Simulation summary

crystal  space group  system  theory  surface formation energy [J/m²]
ScWC2  P63/mmc  (10-14) surface  r2SCAN  2.3
Mg2ZnTe3  #36  (310) facet  r2SCAN  0.3
ZrMnFe  #74  (110) facet  r2SCAN  2.2
rhombohedral lead zirconate  #161  (01-12) facet  r2SCAN  1.1